First-principles data

r2SCAN+rVV10 run on Hg2SnSe4 (space group I-4), (001) surface finished: specific surface energy = 0.36 J/m2
r2SCAN run on (0 1 1)-oriented orthorhombic Ti3ON surface (space group #44) finished: specific surface energy = 2.11 J/m2